[CCSD(T)//ωB97X-D3(BJ)] gas-phase dissociative electron attachment e⁻ + SiCl4(NHMe2) → SiCl3(NHMe2) + Cl⁻ (remark: not checked against measurements): Eth (thermochemical, 0 K) = 0.73 eV
[r2SCAN-D4//ωB97X-D3(BJ)] gas-phase ion-pair formation e⁻ + TiEt4 → TiEt3⁺ (rearranged) + C2H5⁻ + e⁻ (remark: not checked against measurements): Eth (thermochemical, 0 K) = 8.19 eV
[PBE0-D3(BJ)//ωB97X-D3(BJ)] gas-phase dissociative electron attachment e⁻ + GeCl3(hfac) → GeCl3⁻ + hfac, hfac: hexafluoroacetylacetonato (remark: not checked against measurements): Eth (thermochemical, 0 K) = -0.94 eV
[PBE0-D3(BJ)//ωB97X-D3(BJ)] gas-phase dissociative electron attachment e⁻ + ZrCl3(dmae) → ZrCl2(dmae)⁻ + Cl, dmae: 2-dimethylaminoethoxo (remark: not checked against measurements): Eth (thermochemical, 0 K) = 4.46 eV
[CCSD(T)//ωB97X-D3(BJ)] the gas-phase ion-pair formation e⁻ + Al(CH2Ph)Cl2 → Al(CH2Ph)Cl⁺ (rearranged) + Cl⁻ + e⁻ (remark: not checked against measurements): Eth (thermochemical, 0 K) = 7.99 eV
[PBE0-D3(BJ)//ωB97X-D3(BJ)] the gas-phase dissociative electron attachment e⁻ + GeMe3(NiPr2) → GeMe2(NiPr2)⁻ + CH3 (remark: not checked against measurements): Eth (thermochemical, 0 K) = 1.90 eV
[B2GP-PLYP-D3(BJ)//ωB97X-D3(BJ)] the gas-phase dissociative ionization e⁻ + PMe2(NEtMe) → PMe(NEtMe)⁺ + CH3 + 2 e⁻ (remark: not checked against measurements): Eth (thermochemical, 0 K) = 8.92 eV
[CCSD(T)//ωB97X-D3(BJ)] the gas-phase dissociative ionization e⁻ + MoOCl(NEtMe) → MoOCl + NEtMe⁺ (rearranged) + 2 e⁻ (remark: not checked against measurements; some of this molecule's thresholds have a large triples correction; a ground state's spin is unsure): Eth (thermochemical, 0 K) = 8.66 eV
[CCSD(T)//ωB97X-D3(BJ)] the gas-phase ion-pair formation e⁻ + W(NMe2) → W⁻ + NMe2⁺ (rearranged) + e⁻ (remark: not checked against measurements): Eth (thermochemical, 0 K) = 8.21 eV
[PBE0-D3(BJ)//ωB97X-D3(BJ)] gas-phase ion-pair formation e⁻ + Ge(NH2)(dmamp) → Ge(dmamp)⁺ + NH2⁻ + e⁻, dmamp: 1-dimethylamino-2-methyl-2-propoxo (remark: not checked against measurements): Eth (thermochemical, 0 K) = 8.03 eV
[CCSD(T)//ωB97X-D3(BJ)] EI fragmentation PtBr2(CO)2 + e⁻ → [CO]⁺ + PtBr2(CO) + 2e⁻ (gas phase) (remark: not checked against measurements): Eth (thermochemical, 0 K) = 15.69 eV
[CCSD(T)//ωB97X-D3(BJ)] gas-phase ion-pair formation e⁻ + TiCl3(OEt) → TiCl3⁻ + OEt⁺ (rearranged) + e⁻ (remark: not checked against measurements; some of this molecule's thresholds have a large triples correction): Eth (thermochemical, 0 K) = 8.72 eV